{"compound": "trigonal Ca3IrPt2Sr3", "space_group": "No. 156", "method": "r2SCAN", "magnetic moment per atom [μB/atom]": 0.00}
{"compound": "solid solution of 15 mol% AlP in InP, Mg-doped at a level of 10^18.3 cm⁻³, grown under hydrogen (10^−1 bar, 720 °C, anion share 0.75) and thermally annealed at 550 °C", "method": "HSE (33% exact exchange) defect energies in mass action", "log10 of the hole concentration in cm⁻³": 17.40}
{"compound": "tetragonal SiTa2(101)", "space_group": "No. 140", "method": "r²SCAN+rVV10", "surface energy per unit area [J/m^2]": 3.07}
{"compound": "BaB4N4Te", "space_group": "P21/m", "method": "r²SCAN+rVV10", "density [g/cm^3]": 4.00, "cohesive energy per atom [eV/atom]": 6.40}
{"compound": "monoclinic KLuO4Sn", "space_group": "No. 14", "method": "r²SCAN+rVV10", "magnetic moment per atom [μB/atom]": 0.00}
{"compound": "tetragonal Co2NbNi", "space_group": "No. 123", "method": "r2SCAN", "maximum local moment m_max [μ_B]": 0.68, "μ_0M_s [T]": 0.22, "unsigned degree of spin polarisation at E_F [%]": 78, "E(lowest non-FM order) − E(FM) [meV per magnetic atom]": 54.4}
{"compound": "cubic NSr3Te", "space_group": "No. 221", "method": "r²SCAN+rVV10", "ΔH_f [eV/atom]": -1.11}
{"compound": "orthorhombic InPd4Sb3", "space_group": "No. 44", "method": "r²SCAN+rVV10", "ΔH_f [eV/atom]": -0.48}
{"compound": "tetragonal As2La3Sb", "space_group": "No. 129", "method": "r²SCAN+rVV10", "ΔH_f [eV/atom]": -1.70}
{"compound": "tantalum-doped WS2 with a dopant concentration of 10^20.65 cm⁻³, grown at 1100 °C and anion share 0.8", "method": "VASP (PBEsol)", "log10 of the hole concentration in cm⁻³": 20.65, "log10 dopant solubility [cm^-3]": 20.97, "dopant chemical potential relative to saturation [eV]": -0.267}
{"compound": "beryllium-doped BAs with a dopant concentration of 10^19.75 cm⁻³, grown at 800 °C and anion share 1", "method": "Our DFT code (r²SCAN)", "remark": "in holes, at the solubility limit", "common logarithm of the doping limit per cubic centimetre": 19.29}
{"compound": "Heusler CuRh2Sn", "method": "PBE", "magnetic moment per atom [μB/atom]": 0.00}
{"compound": "Ba5Nb4O15", "space_group": "P-3m1", "method": "r2SCAN", "ΔH_f [eV/atom]": -3.21}
{"compound": "monoclinic LuPt2Si2", "space_group": "No. 12", "system": "interstitial H atom", "method": "r2SCAN", "H binding energy (one added atom) [eV]": -0.65, "change in cell volume induced by one extra hydrogen atom [Å³]": 2.2, "change in the cell's net magnetic moment due to a single hydrogen interstitial [μ_B]": 0.00}
{"compound": "trigonal Mo9Re3Y2Zr4", "space_group": "No. 164", "method": "PBE", "magnetic moment per atom [μB/atom]": 0.00}
{"compound": "orthorhombic Ce2N3Re(001)", "space_group": "No. 71", "method": "r²SCAN+rVV10", "surface energy per unit area [J/m^2]": 1.75}
{"compound": "C center in Al8Ga28N36", "method": "VASP (PBE+U)", "defect level above the VBM [eV]": 1.021, "optical emission energy E_em [eV]": 2.31, "radiative electron capture coefficient [10⁻¹³ cm³/s]": 0.413}
{"compound": "rhombohedral LaNaTe2", "space_group": "No. 166", "method": "r²SCAN+rVV10", "volume [A^3/atom]": 34.3}
{"compound": "rhombohedral AsEuFZn", "space_group": "No. 166", "method": "r2SCAN", "maximum local moment m_max [μ_B]": 6.72, "μ_0M_s [T]": 1.04, "E(lowest non-FM order) − E(FM) [meV per magnetic atom]": 2}
{"compound": "rhombohedral CI2Sc2", "space_group": "No. 166", "method": "r²SCAN+rVV10", "density [g/cm^3]": 5.10, "energy relative to competing phases [meV atom⁻¹]": 24, "cohesive energy per atom [eV/atom]": 4.91}
{"compound": "GdTiAs", "space_group": "I4/mmm", "system": "(101) surface", "method": "learned potential, on a structure that it relaxed and DFT didn't", "MLIP adsorption energy E_ads of H at the MLIP-relaxed geometry [eV]": -1.10, "MLIP adsorption energy E_ads of N at the MLIP-relaxed geometry [eV]": -2.87, "MLIP adsorption energy difference (H minus N) at MLIP-optimized geometries [eV]": 1.76}
{"compound": "Al2PAs on SiGe3 at −1.2% strain, cation first, with As–Zn pairs", "method": "PBEsol", "unsigned barrier strain [%]": 0.451}
{"compound": "cubic NiS(110)", "space_group": "No. 216", "system": "non-spin-polarized", "method": "PBE", "remark": "perhaps lowered by a distortion", "surface energy per unit area [J/m^2]": 0.31}
{"compound": "cubic TeTl(111)", "space_group": "No. 225", "method": "PBE", "surface energy per unit area [J/m^2]": 0.20}